DFT results

DFT (LDA) predicts that HfS₂ under PtSSe (Se-Pt-S from the bottom), AbC BaC-stacked bilayer (anion positions in capital letters, lowest plane first, strained to remove the lattice mismatch) (remark: not checked against measurements) has a VBM relative to the vacuum level above of -6.506 eV and an E_CBM w.r.t. the vacuum above the top surface of -6.234 eV. rev-vdW-DF2 with spin-orbit coupling gives SnSe₂ under ZrSSe (S-Zr-Se from the bottom), AbC BaC-stacked bilayer (anion positions in capital letters, lowest plane first, strained to remove the lattice mismatch) (remark: not checked against measurements) an energy of the valence band top at the Gamma point measured from the vacuum level above of -5.986 eV, a share of the VBM partial charge density in layer 1 from the bottom of 74 %, a share of the VBM partial charge density in layer 2 from the bottom of 26 %, a M-valley conduction band edge E_c relative to the vacuum level on the upper side of -5.467 eV, a layer 1 character of the conduction-band minimum (bottom layer = 1) of 91 % and a layer 2 character of the conduction-band minimum (bottom layer = 1) of 9 %. optB86b-vdW predicts that a monolayer of MgBr₂ stacked on an identically oriented HfSe₂ monolayer in the AbC AbC arrangement (anion positions in capital letters, lowest plane first, strained to remove the lattice mismatch) (remark: not checked against measurements) has a VBM relative to the vacuum level above of -5.587 eV and an E_CBM w.r.t. the vacuum above the top surface of -4.982 eV. r²SCAN+rVV10 gives parallel-stacked bilayer GaSe in the AbbA BccB configuration (in-plane lattice strained +4% along both axes, site letters run upward, cations lowercase and anions uppercase) (remark: not checked against measurements) a VBM relative to the vacuum level above (at 0.15 of the way from Γ to K) of -5.605 eV, a share of the VBM partial charge density in layer 1 from the bottom of 50 %, a share of the VBM partial charge density in layer 2 from the bottom of 50 %, an E_C(Γ) − E_vac,top of -4.468 eV, a layer 1 character of the conduction-band minimum (bottom layer = 1) of 49 % and a layer 2 character of the conduction-band minimum (bottom layer = 1) of 51 %. rev-vdW-DF2 gives a bilayer of GaSe-type GaInS2 (S-Ga-In-S from the bottom) on GaSe-type GaInS2 (S-In-Ga-S from the bottom) in AbbA CbbC stacking (sites lettered from the bottom, anions in capitals) (remark: not checked against measurements) a VBM relative to the vacuum level above of -6.422 eV and an E_CBM w.r.t. the vacuum above the top surface of -5.030 eV. rev-vdW-DF2 with spin-orbit coupling predicts that AbC/BcA-stacked PtSSe over ZrS₂ (Se, Pt and S planes from the bottom up) (anion positions in capital letters, lowest plane first, strained to remove the lattice mismatch) (remark: not checked against measurements) has a VBM relative to the vacuum level above (at 0.41 of the way from Γ to K) of -6.429 eV, a share of the VBM partial charge density in layer 1 from the bottom of 1 %, a share of the VBM partial charge density in layer 2 from the bottom of 99 %, a M-valley conduction band edge E_c relative to the vacuum level on the upper side of -6.116 eV, a layer 1 character of the conduction-band minimum (bottom layer = 1) of 99 % and a layer 2 character of the conduction-band minimum (bottom layer = 1) of 1 %. HSE06 on r²SCAN+rVV10 geometries gives HfSe₂ under ZrSSe (S-Zr-Se from the bottom), AbC BaC-stacked bilayer (anion positions in capital letters, lowest plane first, strained to remove the lattice mismatch) (remark: not checked against measurements) an energy of the valence band top at the Gamma point measured from the vacuum level above of -6.167 eV, a share of the VBM partial charge density in layer 1 from the bottom of 99 %, a share of the VBM partial charge density in layer 2 from the bottom of 1 %, a M-valley conduction band edge E_c relative to the vacuum level on the upper side of -5.016 eV, a layer 1 character of the conduction-band minimum (bottom layer = 1) of 0.00 % and a layer 2 character of the conduction-band minimum (bottom layer = 1) of 100 %. rev-vdW-DF2 with spin-orbit coupling gives a bilayer of α-In2Se3-type In2S3 (fourfold side up) on α-In2Se3-type In2S3 (fourfold side down) in AbBcA BaCcB stacking (at -4% biaxial strain, sites lettered from the bottom, anions in capitals) (remark: not checked against measurements; a layer's own planes slip at some shifts, so it may keep its form only by symmetry) an energy of the valence band top at the Gamma point measured from the vacuum level above of -5.388 eV, a share of the VBM partial charge density in layer 1 from the bottom of 54 %, a share of the VBM partial charge density in layer 2 from the bottom of 46 %, an E_C(Γ) − E_vac,top of -4.454 eV, a layer 1 character of the conduction-band minimum (bottom layer = 1) of 49 % and a layer 2 character of the conduction-band minimum (bottom layer = 1) of 51 %. rev-vdW-DF2 predicts that a bilayer of boron phosphide on WSSe (Se-W-S from the bottom) in AbA Bc stacking (sites lettered from the bottom, anions in capitals, strained to a common lattice) (remark: not checked against measurements) has a VBM relative to the vacuum level above of -5.357 eV and an E_CBM w.r.t. the vacuum above the top surface of -4.491 eV. rev-vdW-DF2 with spin-orbit coupling gives a 6-layer stack of BN in Ab Bc Ab Ca Bc Ca stacking (sites lettered from the bottom, anions in capitals) (remark: not checked against measurements) a VBM relative to the vacuum level above (at 0.98 of the way from Γ to K) of -5.952 eV, a share of the VBM partial charge density in layer 1 from the bottom of 0.00 %, a share of the VBM partial charge density in layer 2 from the bottom of 0.00 %, a share of the VBM partial charge density in layer 3 from the bottom of 0.00 %, a share of the VBM partial charge density in layer 4 from the bottom of 2 % and a share of the VBM partial charge density in layer 5 from the bottom of 93 %. rev-vdW-DF2 with spin-orbit coupling predicts that a bilayer of MoSiGeN4 (N-Si-N-Mo-N-Ge-N from the bottom) on WSi2N4 in AbBcBbA CbBaBbC stacking (anion positions in capital letters, lowest plane first, strained to remove the lattice mismatch) (remark: not checked against measurements) has an energy of the valence band top at the Gamma point measured from the vacuum level above of -5.860 eV, a share of the VBM partial charge density in layer 1 from the bottom of 96 %, a share of the VBM partial charge density in layer 2 from the bottom of 4 %, a conduction band edge at K with respect to the vacuum level above the slab of -4.526 eV, a layer 1 character of the conduction-band minimum (bottom layer = 1) of 0.00 % and a layer 2 character of the conduction-band minimum (bottom layer = 1) of 100 %. DFT (LDA) predicts that single-layer AgSbP₂Se₆ with the CuInP₂S₆ structure (polar-start relaxation, P pointing down) (remark: not checked against measurements) has a VBM relative to the vacuum level above of -5.443 eV and an E_CBM w.r.t. the vacuum above the top surface of -4.220 eV. rev-vdW-DF2 gives a van der Waals bilayer of WSSe in AbA BcB registry with the S sides of its two S-W-Se layers facing each other (in-plane lattice strained -4% along both axes, site letters run upward, cations lowercase and anions uppercase) (remark: not checked against measurements) a VBM relative to the vacuum level above of -5.069 eV and an E_CBM w.r.t. the vacuum above the top surface of -3.777 eV. rev-vdW-DF2 gives a bilayer of GaSe-type GaInSe2 (Se-Ga-In-Se from the bottom) on GaSe-type GaInSe2 (Se-In-Ga-Se from the bottom) in AbbA CbbC stacking (site letters run upward through the stack, cations lowercase and anions uppercase) (remark: not checked against measurements) a VBM relative to the vacuum level above of -5.845 eV and an E_CBM w.r.t. the vacuum above the top surface of -4.941 eV. rev-vdW-DF2 with spin-orbit coupling gives a 6-layer stack of MoS2 in AbA BcB CaC BcB AbA BcB stacking (sites lettered from the bottom, anions in capitals) (remark: not checked against measurements) an energy of the valence band top at the Gamma point measured from the vacuum level above of -5.492 eV, a share of the VBM partial charge density in layer 1 from the bottom of 3 %, a share of the VBM partial charge density in layer 2 from the bottom of 21 %, a share of the VBM partial charge density in layer 3 from the bottom of 41 %, a share of the VBM partial charge density in layer 4 from the bottom of 26 % and a share of the VBM partial charge density in layer 5 from the bottom of 7 %. rev-vdW-DF2 with spin-orbit coupling gives a GaSe-type Ga₂SeTe homobilayer with Se-terminated inner faces and Te-terminated outer faces in AbbA CbbC stacking, Ga pairs in the middle of each layer (site letters run upward through the stack, cations lowercase and anions uppercase) (remark: not checked against measurements) an energy of the valence band top at the Gamma point measured from the vacuum level above of -4.980 eV, a share of the VBM partial charge density in layer 1 from the bottom of 50 %, a share of the VBM partial charge density in layer 2 from the bottom of 50 %, an E_C(Γ) − E_vac,top of -4.224 eV, a layer 1 character of the conduction-band minimum (bottom layer = 1) of 50 % and a layer 2 character of the conduction-band minimum (bottom layer = 1) of 50 %. rev-vdW-DF2 predicts that a parallel bilayer of CdI2-type ZnCl2 on GaS in AbbA BcA stacking (anion positions in capital letters, lowest plane first, strained to remove the lattice mismatch) (remark: not checked against measurements) has a VBM relative to the vacuum level above of -6.367 eV and an E_CBM w.r.t. the vacuum above the top surface of -3.893 eV. rev-vdW-DF2 with spin-orbit coupling gives single-layer H-MoTe₂ atop polar single-layer CuGaP₂Se₆ (√3×√3 on 1×1 cells, rotated by 30°, the polar layer strained to fit, the polar layer's dipole towards H-MoTe2, which lies on its side with the Cu) (remark: not checked against measurements; the polarity is only the starting one, as the polar layer doesn't keep both) an E_VBM − E_vac,above at Γ in the folded supercell BZ of -4.975 eV, a share of the VBM partial charge density in layer 1 from the bottom of 1 %, a share of the VBM partial charge density in layer 2 from the bottom of 99 %, a conduction band minimum relative to the vacuum above (at K in the supercell's folded zone) of -4.407 eV, a layer 1 character of the conduction-band minimum (bottom layer = 1) of 95 % and a layer 2 character of the conduction-band minimum (bottom layer = 1) of 5 %. HSE06 on r²SCAN+rVV10 geometries predicts that monolayer H-WTe2 on a polar monolayer of CuInP2S6 (√3×√3 on 1×1 cells, rotated by 30°, the polar layer strained to fit, the polar layer's dipole towards H-WTe2, which lies on its side with the Cu) (remark: not checked against measurements) has an E_VBM − E_vac,above at Γ in the folded supercell BZ of -5.017 eV, a share of the VBM partial charge density in layer 1 from the bottom of 0.00 %, a share of the VBM partial charge density in layer 2 from the bottom of 100 %, a conduction band edge position at the folded-zone centre, referred to the vacuum above the upper surface of -3.602 eV, a layer 1 character of the conduction-band minimum (bottom layer = 1) of 95 % and a layer 2 character of the conduction-band minimum (bottom layer = 1) of 5 %. rev-vdW-DF2 with spin-orbit coupling predicts that a SnSSe (S-Sn-Se from the bottom) on SnS₂ bilayer in AbC AbC stacking (anion positions in capital letters, lowest plane first, strained to remove the lattice mismatch) (remark: not checked against measurements) has an energy of the valence band top at the Gamma point measured from the vacuum level above of -5.900 eV, a share of the VBM partial charge density in layer 1 from the bottom of 0.00 %, a share of the VBM partial charge density in layer 2 from the bottom of 100 %, a M-valley conduction band edge E_c relative to the vacuum level on the upper side of -5.267 eV, a layer 1 character of the conduction-band minimum (bottom layer = 1) of 36 % and a layer 2 character of the conduction-band minimum (bottom layer = 1) of 64 %. rev-vdW-DF2 with spin-orbit coupling predicts that a bilayer of GaSe-type GaInSe2 (Se-Ga-In-Se from the bottom) on SnSe2 in AbC AbbA stacking (anion positions in capital letters, lowest plane first, strained to remove the lattice mismatch) (remark: not checked against measurements) has a VBM relative to the vacuum level above (at 0.21 of the way from Γ to K) of -6.015 eV, a share of the VBM partial charge density in layer 1 from the bottom of 24 %, a share of the VBM partial charge density in layer 2 from the bottom of 76 %, a M-valley conduction band edge E_c relative to the vacuum level on the upper side of -5.583 eV, a layer 1 character of the conduction-band minimum (bottom layer = 1) of 94 % and a layer 2 character of the conduction-band minimum (bottom layer = 1) of 6 %. DFT (LDA) predicts that a SnSiSSe monolayer of the SnS structure type whose top side carries Si and Se and whose bottom side carries Sn and S (structural relaxation initialized in a polar state) (remark: not checked against measurements; another form is lower than the polar one) has a VBM relative to the vacuum level above of -4.695 eV and an E_CBM w.r.t. the vacuum above the top surface of -4.140 eV. optB86b-vdW gives a bilayer of PtSSe (Se-Pt-S from the bottom) on PtSSe (S-Pt-Se from the bottom) in AbC AbC stacking (sites lettered from the bottom, anions in capitals) (remark: not checked against measurements) a VBM relative to the vacuum level above of -6.068 eV and an E_CBM w.r.t. the vacuum above the top surface of -5.233 eV. HSE06 on r²SCAN+rVV10 geometries gives a bilayer of α-In2Se3-type In2Te3 (fourfold side down) in AbBcA CbBaC stacking (sites lettered from the bottom, anions in capitals) (remark: not checked against measurements; a layer's own planes slip at some shifts, so it may keep its form only by symmetry) a VBM with respect to the top-side vacuum level (at 0.29 of the way from Γ to M) of -5.970 eV, a share of the VBM partial charge density in layer 1 from the bottom of 0.00 %, a share of the VBM partial charge density in layer 2 from the bottom of 100 %, an E_C(Γ) − E_vac,top of -5.658 eV, a layer 1 character of the conduction-band minimum (bottom layer = 1) of 91 % and a layer 2 character of the conduction-band minimum (bottom layer = 1) of 9 %.